Simulation summary

[r2SCAN+rVV10] β-Si₃N₄(0001) surface with OH and NH densities of 6.0 and 6.0 nm⁻², respectively, reaction O-H* + Hf(NMe2)4 → O-Hf(NMe2)3* + HNMe2 (Hf(NMe2)4 = tetrakis(dimethylamido)hafnium), lateral cell area: 1.50 nm² (remark: this method missed its lab check on barriers; a lower path may exist; the slab has a lower form): activation barrier (from the adsorbed state) = 0.08 eV, transition-state energy (relative to the separated reactants) = -0.95 eV
[r2SCAN+rVV10] amorphous SiO₂ surface with an OH density of 4.1 nm⁻², reaction O-H* + GaMe3 → O-GaMe2* + CH4 (GaMe3 = trimethylgallium), lateral cell area: 1.45 nm² (remark: this method missed its lab check on barriers; one patch of a glass that a learned potential made; the slab has a lower form): activation barrier (from the adsorbed state) = 0.38 eV, transition-state energy (relative to the separated reactants) = -0.43 eV
[r2SCAN+rVV10] otherwise H-covered Si(001) with a (2×1) reconstruction, reaction C2H5* → H* + C2H4(g) (β-hydride elimination; the group's β H atom goes to the Si atom that bore the alkyl) at the two atoms of one dimer (Si-C2H5 and Si-H), 2.36 nm² slab cell (remark: not checked against measurements): activation barrier = 3.53 eV, reverse barrier (from the adsorbed products) = 2.00 eV
[rev-vdW-DF2//r2SCAN+rVV10] 4H-polytype SiC, (0001) surface with bilayer steps, remaining dangling bonds terminated by H, reaction SiH2(g) + CH3* → CH2(SiH3)* (insertion in a surface bond) at a surface C atom at a step's edge, neighbouring C site occupied by H, cell area 2.62 nm² (remark: not checked against measurements): activation barrier (from the adsorbed state) = 1.04 eV, reverse barrier = 2.53 eV